Simulation summary

In5Ru4Fe [P4/mmm] / SevenNet-l3i5 (machine-learned potential) / heat of formation 0.1 eV per atom
PbCd5S5Te [P3m1] / MACE-MPA-0 (machine-learned potential) / heat of formation -0.5 eV per atom
TiGaBr6 [R-3] / optB88-vdW / heat of formation -1.4 eV per atom
Sr5B3O9F [Cm] / GGA-PBEsol / heat of formation -3.0 eV per atom
SnMg3Si2O8 [C2/m] / HSE / heat of formation -2.5 eV per atom
SnTi2SSe5 [P3m1] / r2SCAN+rVV10 / heat of formation -1.0 eV per atom
TiZrHfSiO8 [I-4] / r²SCAN / heat of formation -3.5 eV per atom
Cu3Se2 [R32] / r²SCAN / heat of formation -0.2 eV per atom [experiment: Cu3Se2 (P-421m): formation enthalpy = -96.8 kJ/mol (298.15 K, mean of direct synthesis calorimetry and electrochemical cell results)]
W2NbHfSi2 [Amm2] / GGA-PBEsol / heat of formation -0.2 eV per atom
ordered RhIn0.2Al0.8 [P4/mmm] / r2SCAN+rVV10 (remark: doubtful: it includes the strain energy of another functional's geometry) / heat of formation -1.0 eV per atom
NiLaO6Br [P312] / mBEEF (remark: not the ground state) / heat of formation -1.2 eV per atom
SnAl2BaO6 [P4/mmm] / HSE (remark: doubtful: it includes the strain energy of another functional's geometry) / heat of formation -2.3 eV per atom
Al5In3N7P [P3m1] / PET-OMAD-S (machine-learned potential) / heat of formation -0.7 eV per atom
MoCa2O5 [C2] / GGA-PBEsol / heat of formation -2.6 eV per atom
Sr3Sc2ZrO9 [P-3m1] / LDA (remark: doubtful: it includes the strain energy of another functional's geometry) / heat of formation -3.3 eV per atom
Hg3PbTe4 [P-43m] / HSE / heat of formation -0.2 eV per atom
Ga2ZnGeO6 [P-6m2] / r²SCAN / heat of formation -1.7 eV per atom
Sn2CaSe3 [Immm] / GGA-PBEsol / heat of formation -1.0 eV per atom
Sn4AuPt3Sr2 [P-4m2] / r²SCAN / heat of formation -0.8 eV per atom
Ca2CoPdZn [Imm2] / vdW-DF2 (remark: doubtful: it includes the strain energy of another functional's geometry) / heat of formation -0.4 eV per atom
BaCuMnTe3 [P21/m] / r²SCAN (remark: doubtful: it includes the strain energy of another functional's geometry) / heat of formation -0.8 eV per atom
Ge3Sn6C [R3m] / r²SCAN / heat of formation 0.4 eV per atom
Pd7Ti [P-6m2] / GGA-PBEsol / heat of formation -0.3 eV per atom
Mn5S6 [P-31c] / PET-OMat-S (machine-learned potential) (remark: not the ground state) / heat of formation -0.6 eV per atom